DFT results

We ran DFT (PBE) on an arsenic-on-silicon substitution (AsSi) (site 3 of 4) in Co1 Ni3 Si8 (R-3m, No. 166) (4.17% As) and found that its density of states within about 0.4 eV of the Fermi energy is 0.257 states/eV per atom. When a platinum-on-gold substitution (PtAu) in eta-AuSn<sub>4</sub> (Ccce, No. 68) (25% Pt) is calculated with revPBE, the density of states within about 0.4 eV of the Fermi energy is 0.408 states/eV per atom. When a neutral missing tantalum atom (VTa) in half-Heusler TaCoSb (24-atom cell) is calculated with BLYP (remark: doubtful), the density of states within about 0.4 eV of the Fermi energy is 0.562 states/eV per atom. We ran DFT-LDA on a neutral copper interstitial (Cu<sub>i</sub>) in Cl8 Nb3 (P-3m1, No. 164) (44-atom cell) (remark: doubtful) and found that its density of states within about 0.4 eV of the Fermi energy is 0.234 states/eV per atom.